transition-state theory on r²SCAN+rVV10 with RPBE's prefactor gives a single Hf adatom at a close-packed step of Ni(100) (remark: this method missed its lab check on barriers; the adatom is metastable, as it's lower once it enters or rearranges the surface; the prefactor is assumed, and may be tenfold off) a k<sub>ex</sub>,down per path (T = 25 °C) of 47 s⁻¹, a k<sub>ex</sub>,down per path (T = 100 °C) of 6300 s⁻¹, a k<sub>ex</sub>,down per path (T = 250 °C) of 1.6e+06 s⁻¹ and a k<sub>ex</sub>,down per path (T = 400 °C) of 3.6e+07 s⁻¹.
GGA-PBEsol predicts that the band of the O-C stretch of CH3 bonded to O (the 3rd highest in wavenumber of 3 such; one mode per cell) at the reacting site before the step O-Hf(OMe)3* → O-HfH(OMe)2* + H2C=O (earlier: Hf(OMe)4 monomer binds at O-H and loses OMe as MeOH) on α-cristobalite SiO2(101) with 4.9 single silanols per nm² (1.6 nm² cell) (remark: not checked against measurements; rough, from few k-points) has an in-plane IR intensity per cell (x + y) of 230 km/mol.
rev-vdW-DF2//r²SCAN+rVV10 gives the reaction Ni(CH3COO)* + Cl* + CH3COOH(g) → Ni(CH3COO)2* + HCl(g) at a top Ni atom (originally bonded to 5 Cl) on NiCl<sub>2</sub> (10-14) (periodic surface cell, 1.44 nm² in area) (remark: not checked against measurements) a ligand-uptake reaction energy of 0.37 eV.
HISS predicts that an O vacancy near the interface of ZrO2/SiO2 on Si(001) (1.0 Å into the amorphous ZrO2 from interface 3, the second interface of SiO2 with ZrO2, at a site bonded to 1 Si + 2 Zr) (remark: one site in one model; shallow levels aren't counted) has a stable defect charge state q from VBM to CBM of Si of 0.00 e.